First-principles data

CdHgS2 (space group P3m1)
functional: DFT-r2SCAN
calculated lowest direct bandgap: 0.354 eV

Nb7Fe6 (space group R-3m)
functional: WC
remark: doubtful: it includes the strain energy of another functional's geometry
formation energy per atom: -0.1 eV atom⁻¹

In6PAs5 (space group P3m1), under biaxial strain of +1.2% in the (0001) plane
functional: PET-OMAD-S (machine-learned potential)
E_strain: 2.916 meV atom⁻¹
half-trace of the in-plane stress tensor (compression negative): 1.359 GPa

GaAl3Sb2As2 (space group Pm), +1% [010] uniaxial strain
functional: DFT-PBEsol
remark: without LO-TO splitting
highest Γ-point phonon frequency: 347 1/cm